Computed values

* Fe1 Mn1 Ni2 (space group Pmmm), -1.2% (001) biaxial strain: SevenNet-l3i5 (machine-learned potential) strain energy 3.104 meV per atom, mean in-plane stress σ∥ (positive = tensile) -3.676 GPa
* B8 Fe1 Mn1 (space group C2/m): PBE+rVV10L (remark: doubtful: it includes the strain energy of another functional's geometry) ΔHf -0.23 eV per atom
* As1 Pd1 Si1 (space group F-43m): r2SCAN meta-GGA density of states within about 0.2 eV of the Fermi energy 0.500 states/eV per atom, average electron speed at the Fermi level 7.207 10⁵ m/s
* InGaBiBr (space group P63mc), on the lattice of InGaBiCl: vdW-DF-cx calculated energy gap 0.17 eV
* C2 Mo1 Si1 (space group P3m1), +2.4% (10-10) biaxial strain: DFT-LDA mean atomic volume 11.5 Å³/atom
* Ag1 Lu1 S2 (space group I4_1/amd), +1.6% (100) biaxial strain: DFT (PBEsol) electron band mass 0.25 m_e
* PbCdSnTe3 (space group Cm), +1.5% uniaxial strain along [100]: DFT (PBEsol) lattice parameter a 19.57 Å, cell parameter along the b axis 4.425 Å, lattice parameter c 8.795 Å, mass density 7.393 g/cm³, mean nearest-neighbor separation 3.076 Å, minimum first-shell distance around Sn 3.075 Å
* P2 Pb1 Si1 (space group P3m1), -0.5% (0001) biaxial strain: r2SCAN+rVV10 calculated minimum direct energy gap 1.044 eV
* O6 Pb1 Sn1 Ti2 (space group P4/mmm): LAK (remark: doubtful: it includes the strain energy of another functional's geometry) ΔHf -2.53 eV per atom
* B2 ScCu (space group Pm-3m): WC density of states within about 0.2 eV of the Fermi energy 0.684 states/eV per atom, average electron speed at the Fermi level 4.807 10⁵ m/s
* hexagonal Laves phase TiFe2: AM05 total magnetic moment per atom 0.36 μ_B/atom
* zincblende cadmium monosulfide (space group F-43m), at a pressure of 1 GPa: DFT-LDA electron band mass 0.12 m_e; vs experimental value: CdS (phase not stated) at ambient pressure: electron mass = 0.21 m_e (averaged effective mass)
* Ca1 Co2 O3 (space group Pmmn): r2SCAN meta-GGA total magnetic moment per atom 0.00 μ_B/atom
* TlAg3Se2 (space group C2/m), -2.4% biaxial strain in the (001) plane, other dimensions held: r2SCAN meta-GGA strain energy 8.731 meV per atom, mean in-plane stress σ∥ (positive = tensile) -2.542 GPa
* Pt1 Tl2 (space group I4/mcm): PET-OMat-S (machine-learned potential) Voigt–Reuss–Hill shear modulus 17.63 GPa, isotropic Young's modulus in the Voigt–Reuss–Hill (VRH) scheme 47.93 GPa, elastic stiffness c11 88.07 GPa, elastic stiffness c12 48.62 GPa, elastic stiffness c13 30.74 GPa, elastic stiffness c33 115.0 GPa
* LuBiAl2O6 (space group P4/mmm): DFT (PBEsol) electron band mass 0.32 m_e
* ordered BaZr0.5Ti0.5O3 (space group Fm-3m): DFT (PBE) (remark: doubtful: it includes the strain energy of another functional's geometry) ΔHf -3.18 eV per atom
* ordered Zr0.5Hf0.5O2 (space group I-4m2), with the lattice vectors of ZrTiO4: DFT (PBE) lowest zone-center optical phonon frequency (negative if imaginary) 65.78 cm⁻¹, mean high-frequency relative permittivity 4.265, polarization-averaged long-wavelength refractive index 2.065, ne − no -0.053
* ordered LiTa0.5Nb0.5O3 (space group Amm2): DFT (PBEsol) (remark: doubtful) electron band mass 2.45 m_e
* tungsten mononitride (space group P6_3mc): DFT (PBE) mass density 13.80 g/cm³, mean nearest-neighbor separation 2.006 Å, lattice parameter a 2.915 Å, lattice parameter c 6.471 Å, minimum pair distance r_min around W sites 2.006 Å; vs experimental value: WN (phase not stated): density = 15940 kg/m³
* ordered CdSe0.5Te0.5 (space group R3m), +2% (0001) biaxial strain: SevenNet-l3i5 (machine-learned potential) strain energy 5.528 meV per atom, mean in-plane stress σ∥ (positive = tensile) 1.316 GPa
* Zn2Al3 (space group C2/m), +2% biaxial strain in the (100) plane, other dimensions held: DFT (PBEsol) density of states within about 0.2 eV of the Fermi energy 0.359 states/eV per atom, strain energy 6.252 meV per atom, mean in-plane stress σ∥ (positive = tensile) 3.348 GPa
* Cd1 Ge1 Te4 Tl2 (space group I-42m): PET-MAD-S 1.6 (machine-learned potential) (remark: without LO-TO splitting) maximum zone-center phonon frequency (no LO-TO splitting) 218 cm⁻¹
* Ni3 Pt1 Si1 Ti1 (space group P3m1): SevenNet-l3i5 (machine-learned potential) ΔHf -0.53 eV per atom